An O atom (bonded to 2 In and 2 Ga; 2.91 Å from the defect) at an O vacancy holding one H (charge +1; as H on metal; the missing O was bonded to 1 In, 1 Ga and 1 Zn; nearest metals Ga at 1.7 Å, Zn at 2.1 Å, In at 2.3 Å, Zn at 2.8 Å and Zn at 3.0 Å) in non-crystalline InGaZnO$_4$ was studied in HSE06 on r²SCAN geometries (remark: such values missed their lab check; a learned potential made the glass), where its quadrupole coupling C_Q of ¹⁷O equals 1.03 MHz.